DFT results

Within r²SCAN, monoclinic Mn3FeB3C (Pm) (remark: doubtful: the cell and its end members may not have kept one structure) is found to have a mixing energy relative to Mn3FeB4 and Mn3FeC4 in the Pm structure of 32.45 meV atom⁻¹.
Within LDA, monoclinic Mn3FeBC3 (Pm) (remark: doubtful: it includes the strain energy of another functional's geometry) is found to have a mixing energy relative to Mn3FeB4 and Mn3FeC4 in the Pm structure of -20.85 meV atom⁻¹.